First-principles data

Co (cobalt metal) (Fm-3m), atomic O adsorbate on the (111)-oriented surface, O in a mid-terrace fcc site on unreconstructed vicinal (332), coordinated to 3 terrace Co, close-packed B-type steps (triangular microfacet), terrace width 11.3 Å, one O per 7.3 Å of step by RPBE on rescaled PBEsol geometries => magnetic moment of O 0.2 μB